crystal; space group; system; theory; result
InGa3Sb3As; Pmm2; +0.75% uniaxial strain along [100]; DFT-r2SCAN; wavenumber of the lowest-lying optical phonon at the Brillouin zone centre (negative if imaginary) 43.82 cm^-1
Mg4ZnS4Te; Imm2; -; DFT-PBEsol; "wavenumber of the lowest-lying optical phonon at the Brillouin zone centre (negative if imaginary) 40.62 cm^-1; mean clamped-ion dielectric constant 4.913; n∞ (orientational average) 2.216"
3R-MoSe2; -; -2% uniaxial strain along [11-20]; r2SCAN+D3(BJ); wavenumber of the lowest-lying optical phonon at the Brillouin zone centre (negative if imaginary) 171.1 cm^-1
trigonal GeSi5; P3m1; at 0.5 GPa; DFT-r2SCAN; "wavenumber of the lowest-lying optical phonon at the Brillouin zone centre (negative if imaginary) 90.50 cm^-1; isotropic average of the lattice thermal conductivity tensor at 300 K 73.91 W/mK; in-plane (⊥ c) lattice thermal conductivity at 300 K 83.48 W/mK; lattice contribution to the c-axis thermal conductivity at 300 K 54.77 W/mK; lattice thermal conductivity (κxx + κyy + κzz)/3 at 300 K with one isotope per element 83.88 W/mK"